Simulation summary

Compound & Symmetry & Theory & Result \\
\hline
KYTeSe & R3m, No. 160 & r2SCAN+rVV10 & EFG tensor eigenvalue Vzz for Te 1.98 ×10²¹ V/m²; EFG asymmetry parameter η at the Te site 0.00; EFG tensor eigenvalue Vzz for Se -1.49 ×10²¹ V/m²; EFG asymmetry parameter η at the Se site 0.00 \\
MgCoP & P4/nmm, No. 129 & r²SCAN & EFG tensor eigenvalue Vzz for Mg -1.35 ×10²¹ V/m²; EFG asymmetry parameter η at the Mg site 0.00; modulus of the magnesium nuclear quadrupole coupling e²Qq/h 6.51 MHz; highest ν_NQR(Mg) 1.95 MHz; EFG tensor eigenvalue Vzz for Co -0.90 ×10²¹ V/m²; EFG asymmetry parameter η at the Co site 0.00 \\
La2AgSn8 & P4/mmm, No. 123 & r²SCAN & EFG tensor eigenvalue Vzz for La 3.31 ×10²¹ V/m²; EFG asymmetry parameter η at the La site 0.00; modulus of the lanthanum nuclear quadrupole coupling e²Qq/h 16.5 MHz; highest ν_NQR(La) 3.53 MHz; EFG tensor eigenvalue Vzz for Ag 0.74 ×10²¹ V/m²; EFG asymmetry parameter η at the Ag site 0.00 \\
Ti10Al3Sb3 & P-62m, No. 189 & r²SCAN & EFG tensor eigenvalue Vzz for Al 2.25 ×10²¹ V/m²; EFG asymmetry parameter η at the Al site 0.81; modulus of the aluminum nuclear quadrupole coupling e²Qq/h 7.98 MHz; highest ν_NQR(Al) 2.18 MHz; EFG tensor eigenvalue Vzz for Sb -11.4 ×10²¹ V/m²; EFG asymmetry parameter η at the Sb site 0.90 \\
BaMg2ZnIn & I4mm, No. 107 & r²SCAN & EFG tensor eigenvalue Vzz for In 4.06 ×10²¹ V/m²; EFG asymmetry parameter η at the In site 0.00; modulus of the indium nuclear quadrupole coupling e²Qq/h 75.7 MHz; highest ν_NQR(In) 12.6 MHz \\
pyrochlore Yb2Sn2O7 & - & r²SCAN & EFG tensor eigenvalue Vzz for Sn 10.8 ×10²¹ V/m²; EFG asymmetry parameter η at the Sn site 0.00 \\
Mn4Zn5Ga2 & P2/m & r²SCAN & EFG tensor eigenvalue Vzz for Ga 3.64 ×10²¹ V/m²; EFG asymmetry parameter η at the Ga site 0.82; modulus of the gallium nuclear quadrupole coupling e²Qq/h 15.0 MHz; highest ν_NQR(Ga) 8.32 MHz \\
MnPd4Al & C2/m & r²SCAN & EFG tensor eigenvalue Vzz for Mn 0.50 ×10²¹ V/m²; EFG asymmetry parameter η at the Mn site 0.78; modulus of the manganese nuclear quadrupole coupling e²Qq/h 3.96 MHz; highest ν_NQR(Mn) 1.08 MHz; EFG tensor eigenvalue Vzz for Al -0.46 ×10²¹ V/m²; EFG asymmetry parameter η at the Al site 0.93 \\